Computed values

wurtzite GaN (space group P63mc, #186), Mn_{Ga}–F_{N} pair, overall spin moment 4 μB when the defect charge is 0, 5 μB when it is -1
functional: DFT-r2SCAN
remark: one charge is never the lowest (negative U); may be a broken-symmetry spin state; it has rearranged away from the named sites; this method missed its lab check
acceptor level (0/−) above Ev: 2.35 eV
acceptor level (0/−) below Ec: 0.02 eV

tetragonal PbTiO3 (space group P4mm), Pt on Ti's site
functional: r2SCAN with HSE06 band edges + a polaron self-interaction correction
remark: spin-orbit coupling matters here, and is left out; less sure for a partly filled d or f shell; the host's gap is unsure
donor level (+/0) above Ev: 0.43 eV
donor level (+/0) below Ec: 2.62 eV